| Formula | Symmetry | System | Method | Remark | Result |
|---|---|---|---|---|---|
| a-In-Zn-O (cation ratio In:Zn = 5:1) | - | O atom (bonded to 3 In and 1 Zn; 3.48 Å from the defect) at interstitial H (charge +1; as a hydroxyl; nearest metals Zn at 2.5 Å, In at 2.6 Å, In at 2.6 Å, In at 3.0 Å and Zn at 3.2 Å) | r2SCAN | such values missed their lab check; a learned potential made the glass | ¹⁷O NMR quadrupolar coupling parameter C_Q 1.87 MHz; asymmetry η_Q of the quadrupole coupling tensor 0.40 |
| gaseous Ru(CO)3(OH2) | - | name: aquatricarbonylruthenium | G0W0@ωB97X-D3(BJ)//ωB97X-D3(BJ) | not checked against measurements | BE of occupied level 1 (levels counted from the highest, degeneracies grouped) 7.5 eV; BE of occupied level 2 (levels counted from the highest, degeneracies grouped) 7.8 eV; BE of occupied level 3 (levels counted from the highest, degeneracies grouped) 8.4 eV; BE of occupied level 4 (levels counted from the highest, degeneracies grouped) 9.4 eV; BE of occupied level 5 (levels counted from the highest, degeneracies grouped) 13.9 eV; BE of occupied level 6 (levels counted from the highest, degeneracies grouped) 14.3 eV |
| gas-phase ligand exchange Ru(Et)Cp(CO)2 + TiCl4 = RuClCp(CO)2 + Ti(C2H5)Cl3 | - | - | PBE0-D3(BJ)//ωB97X-D3(BJ) | not checked against measurements | H(products) − H(reactants) at 298 K 58.7 kJ/mol |
| RuF5(ads) → RuF4(ads) + F(ads) on RuAl(100) (Al termination, Al precoverage 14.9 nm⁻²) | - | in-plane cell area 1.07 nm² | harmonic transition-state theory on rev-vdW-DF2 | this method missed its lab check on clean surfaces' barriers; the surface itself rearranges; the layer is metastable; may be too fast, as any rise to the separated fragments isn't counted; further bonds break past the saddle | log10 of the fraction of gas-phase collisions with the surface that lead to reaction at 300 °C 0.0 |
| monoclinic ZrO2 | - | Ta–Y defect pair (TaZr–YZr), charge +1, spin 1/2, about C1 symmetry, nucleus: O with 3 Zr at 2.03 to 2.18 Å, 2.77 Å from the atom with the most spin | r²SCAN on HSE06 geometries | in a test radical the isotropic part was over 25% off the all-electron value | Fermi contact hyperfine coupling a_iso of ¹⁷O -13.1 MHz; electron–nuclear dipolar coupling constant T for ¹⁷O (A∥ = A_iso + 2T) -12.4 MHz |
| ZrHfO4 | Pc, No. 7 | vacancy–vacancy defect pair (VO–VO), on the O site with 2 Hf + 2 Zr neighbours at a mean 2.19 Å and the O site with 2 Hf + 2 Zr neighbours at a mean 2.19 Å, net spin 1 μB at charge -1 and 0 μB at charge -2, metastable configuration at charge -2 | r2SCAN | one charge is never the lowest (negative U); the host also self-traps holes; such energies were too low in their lab check | classical (Franck-Condon) emission energy for radiative hole capture at charge -2 3.72 eV |
| the reaction Al(CH3CH(CH2)CH3)(N(CH3)2)* → Al(CH3CH(CH2)CH3)* + N(CH3)2* on Al-terminated D023-ZrAl3(110) | - | - | RPBE//rev-vdW-DF2 | - | energy barrier for the surface reaction from the adsorbed initial state 0.60 eV |
| reaction SiH4* + Cl* → SiH3* + HCl* on Si-terminated CoSi2(111) precovered with 9.9 Cl per nm² | - | in-plane cell area 1.12 nm² | optB88-vdW//rev-vdW-DF2 | the same calculation in rev-vdW-DF2 missed its lab check on clean surfaces' barriers; the layer has a lower arrangement that the search missed; the barrier may be too high, as the path starts above the reactants' lowest state; the surface itself rearranges; the layer rearranges into a higher form than its reference, and a lower one may exist; may include a further rebuilding of the surface; the clean surface's value is doubtful | difference in gas-referenced transition-state energy between the covered and clean surfaces (covered − clean) 2.70 eV |
| OH-terminated amorphous SiO2 (4.1 OH/nm²) | - | reaction O-H* + O-Co(iPr-amd)* → (O)2Co* + HiPr-amd (later ligand exchange; following O-H* + Co(iPr-amd)2 → O-Co(iPr-amd)* + HiPr-amd; the grafted Co is bonded to one O of the surface; iPr-amd = N,N'-diisopropylacetamidinato), A = 1.45 nm² per surface cell | r²SCAN+rVV10 | its electronic state is in doubt; may be largely strain; one patch of a glass that a learned potential made; the initial surface has a lower form; the reference surface isn't in its lowest form | zero-point vibrational energy (ZPVE) correction to the reaction energy for forming the separated products 0.03 eV |
| hydrolysis of the Ge–Si bond in the SiGe cluster model GeH2(SiH3)-SiH3 by H2O in aqueous solution | - | +4 explicit H2O, pure H2O, direct, no adduct | PBE0-D3(BJ)/SMD//B3LYP-D4 | this method missed its lab check | G(reactant complex) − G(separated reactants) at 25 °C 24.5 kJ/mol; G(intermediate) − G(separated reactants) at 25 °C (bond broken, new group on the center) 188.9 kJ/mol; relative free energy of the product complex (PC) at 25 °C, with the sum of the isolated reactants set to zero 43.8 kJ/mol |
| w-AlN | - | O–Zn defect pair (ON–ZnAl), charge +1, spin 1/2, about Cs symmetry, nucleus: Al with 4 N at 1.87 to 1.91 Å, 1.91 Å from the atom with the most spin | HSE06 | - | aluminum-27 nuclear quadrupole coupling eQV_zz/h 4.37 MHz; asymmetry of the EFG tensor 0.01; spin density integrated over the atom's Voronoi cell 0.001 electrons; atomic s spin population ρ_s (PAW sphere) -0.002 electrons; p-orbital spin population in the atom's PAW sphere -0.002 electrons; d-orbital spin population in the atom's PAW sphere 0.004 electrons |
| NbC | Fm-3m, No. 225 | tensile loading in the [100] direction, uniaxial stress state | r2SCAN | past the first instability in r2SCAN | true tensile stress σ at ε = 7.5% 31.2 GPa; true tensile stress σ at ε = 10% 36.0 GPa; true tensile stress σ at ε = 12.5% 38.7 GPa; true tensile stress σ at ε = 15% 39.8 GPa; true tensile stress σ at ε = 17.5% 39.8 GPa; true tensile stress σ at ε = 20% 39.0 GPa |